DFT results

Task: estimate the PET-OMATPES (a learned potential that was trained on r²SCAN), at its own relaxed structure and not DFT's result for tetragonal Hf3Ge2 (No. 127).
Answer: V/N 18.7 A^3/atom